Computed values

| Crystal | Symmetry | Case | Method | Remark | CQ(¹¹⁵In) [MHz] | Integrated spin magnetization in the atom's Voronoi volume [electrons] |
|---|---|---|---|---|---|---|
| bixbyite In2O3 | Ia-3 | N on O's site next to interstitial H, charge +1, spin 1/2, about C1 symmetry, nucleus: In with 4 O at 2.07 to 2.23 Å and 1 N at 2.15 Å, 2.15 Å from the atom with the most spin | r2SCAN on HSE06 geometries | this charge is never the stable one | 152 | -0.008 |
| monoclinic indium gallium zinc oxide InGaZnO₄ | P2/m | hafnium on the indium site paired with an oxygen self-interstitial, Ga and Zn ordered in rows, charge +2, spin 1/2, on the In site with 6 O at a mean 2.19 Å, about Cs symmetry, nucleus: In with 6 O at 2.09 to 2.27 Å, 2.98 Å from the atom with the most spin, mean of 2 alike | r2SCAN on HSE06 geometries | - | 172 | 0.005 |